DFT results

According to r²SCAN, ZnAlCrS4 (Imma, No. 74) has a shear modulus of 49.7 GPa, a Young's modulus of 127 GPa, a Poisson ratio of 0.28, a density of 3.62 g/cm³, a hydrostatic bulk modulus of 95.0 GPa and a universal anisotropy index of 0.47.

According to r²SCAN, SrPd6Ga4 (P-6m2) has a shear modulus of 46.6 GPa, a Young's modulus of 125 GPa, a Poisson ratio of 0.34, a density of 9.09 g/cm³, a hydrostatic bulk modulus of 129 GPa and a universal anisotropy index of 0.11.

According to r²SCAN, SrRuSi (P4/nmm, No. 129) has a shear modulus of 28.8 GPa, a Young's modulus of 66.8 GPa, a Poisson ratio of 0.16, a density of 4.70 g/cm³, a hydrostatic bulk modulus of 18.0 GPa and a universal anisotropy index of 5.5.

At the r2SCAN+rVV10 level, Pb4BiO4(PO4) (P-1) shows a shear modulus of 28.2 GPa, a Young's modulus of 72.2 GPa, a Poisson ratio of 0.28, a density of 8.58 g/cm³, a hydrostatic bulk modulus of 50.2 GPa and a universal anisotropy index of 1.0.

According to r²SCAN, V3Ru3Si2 (R3m, No. 160) has a shear modulus of 123 GPa, a Young's modulus of 317 GPa, a Poisson ratio of 0.29, a density of 8.31 g/cm³, a hydrostatic bulk modulus of 255 GPa and a universal anisotropy index of 0.03.

At the r²SCAN level, ZrCoRuAl (F-43m, No. 216) shows a shear modulus of 108 GPa, a Young's modulus of 267 GPa, a Poisson ratio of 0.23, a density of 7.95 g/cm³, a hydrostatic bulk modulus of 166 GPa and a universal anisotropy index of 0.01.

According to r²SCAN, Ca2PtP (Amm2, No. 38) has a shear modulus of 30.2 GPa, a Young's modulus of 78.2 GPa, a Poisson ratio of 0.30, a density of 5.54 g/cm³, a hydrostatic bulk modulus of 61.9 GPa and a universal anisotropy index of 0.93.

According to r2SCAN+rVV10, AgInP2Se6 (P-31c) has a shear modulus of 16.3 GPa, a Young's modulus of 41.3 GPa, a Poisson ratio of 0.27, a density of 5.14 g/cm³, a hydrostatic bulk modulus of 24.7 GPa and a universal anisotropy index of 2.2.